Task: estimate the SevenNet-0 (machine-learned potential) result for ordered BTa0.5Nb0.5O4 in I-4m2, #119 (periodic 1/1 multilayer).
Answer: GH 138.9 GPa, Young's modulus (Voigt–Reuss–Hill average) 350.8 GPa, max. Γ phonon freq. (computed cell) 935.8 cm-1, VRH Poisson's ratio 0.263, longitudinal wave speed cL in a polycrystal 8.214 km/s and aggregate shear-wave velocity VS 4.657 km/s

Q: What does r²SCAN give for PtNiSiGe in Pm, #6 (periodic 1/1 multilayer) (remark: doubtful: it includes the strain energy of another functional's geometry)?
A: The enthalpy of formation is -0.43 eV/atom.

Q: What does GGA-PBEsol give for TiSnO4 in Pmma, #51 (periodic 2/2 multilayer)?
A: The static dielectric constant κ is 56.1.

Task: estimate the optB86b-vdW result for an isolated sheet of HfSTe (2L, θ = 180°, S atop Hf).
Answer: theoretical Eg 0.00 eV

Q: What does BLYP+D3(BJ) give for an isolated sheet of ordered InSe0.5S0.5 (remark: doubtful)?
A: The E_vac − E_CBM is 4.19 eV.

Q: What does GGA-PBE give for Hf3CN in R-3?
A: The enthalpy of formation is -1.14 eV/atom.

Task: estimate the PBE+D3(BJ) result for an isolated sheet of BiSbSeTe2 (2L, θ = 180°, Te atop Sb) (remark: doubtful).
Answer: E_vac − E_CBM 4.40 eV

Task: estimate the GGA-PBE result for TiCuNiAl in P4mm.
Answer: average volume per atom 13.4 Å³ per atom

Task: estimate the GGA-PBE result for Au2AlPbO4 in P-6m2, #187 (periodic 2/2 multilayer).
Answer: average volume per atom 14.2 Å³ per atom

Task: estimate the LDA (VWN) result for an isolated sheet of Ce2TeI2.
Answer: DOS within ~0.2 eV of EF 3.403 states/eV per atom, spin polarization near the Fermi level 83.20 % and largest on-site spin moment 1.010 μ_B

Task: estimate the AM05 result for La3Pb in Pm-3m, #221.
Answer: DOS within ~0.4 eV of EF 1.203 states/eV per atom

Task: estimate the PBE+D3 result for an isolated sheet of Sb2SeTe2 (2L, θ = 180°, Se atop Sb) (remark: doubtful).
Answer: E_vac − E_CBM 3.79 eV